* BaZrGe3O9 (space group P-6c2): r2SCAN modulus of rigidity (G) 39.7 GPa, E-modulus 105 GPa, Poisson's ratio 0.32, crystallographic density D_x 4.47 g/cm3, bulk modulus B 94.7 GPa, A_U 0.05
* ZnInGa2 (space group P4/mmm): r2SCAN bulk modulus K 54 GPa
* AmGaBa2Se5 (space group P-1): r2SCAN+rVV10 Am spin moment magnitude (with SOC) 5.74 μB, total spin magnetization with SOC 5.85 μB per formula unit
* C3H15Mo3N3S4 (space group P-1): r2SCAN+rVV10 electron effective mass m_n* (density of states) 7.2 m_0, effective density of states in the conduction band at 300 K 4.9e+20 cm⁻³, gap to the next-higher conduction band 0.01 eV, valence-band hole effective mass 15 m_0, DOS effective mass m*_DOS (holes) 8.3 m_0, effective density of states at the valence band edge at 300 K 6e+20 cm⁻³
* TlPaB2O6 (space group C2/c): r2SCAN V_zz(Tl) 8.79 ×10²¹ V/m², electric field gradient asymmetry η at the thallium nucleus 0.31, V_zz(Pa) 6.74 ×10²¹ V/m², electric field gradient asymmetry η at the protactinium nucleus 0.90, V_zz(B) 3.08 ×10²¹ V/m², electric field gradient asymmetry η at the boron nucleus 0.06
* MnYFrSe3 (space group Cmcm): r2SCAN+rVV10 magnetic moment per atom 0.00 Bohr magnetons per atom
* MnNi14Zn (space group Amm2): r2SCAN magnetic moment per atom 0.81 Bohr magnetons per atom
* Cr2AcYO8 (space group F222): r2SCAN+U magnetic moment per atom 0.17 Bohr magnetons per atom
* Sc5P4O (space group I4): r2SCAN number of electrons in occupied 3d states per Sc atom 1.8, occupied Sc 3d band centre relative to E_F -3.34 eV, number of electrons in occupied 3p states per P atom 4.1, occupied P 3p band centre relative to E_F -3.29 eV, number of electrons in occupied 2p states per O atom 5.0, occupied O 2p band centre relative to E_F -5.23 eV
* V2FeO6 (space group C2/c): r2SCAN+U bulk modulus K 62 GPa
* Ag4GaAl3 (space group C2/m): r2SCAN real part of the dielectric function at 633 nm -17, dielectric loss factor ε″ at 633 nm wavelength 18
* SnPdTe (space group Pca21): HSE06 calculated band-gap energy 0.00 eV